First-principles data

At the r²SCAN level, cubic Ge1 Ru2 Zr1 (space group Fm-3m) (temperature: 300) shows a lattice thermal conductivity along c at 300 K by the Boltzmann equation in r2SCAN of 18.56 W/(m K).

At the phonons alone in r2SCAN, at 300 K level, hexagonal Al9 Cu6 Mg1 Tb2 (space group P6/mmm) shows a mean free path of electrons at 300 K in r2SCAN of 16.9 nm.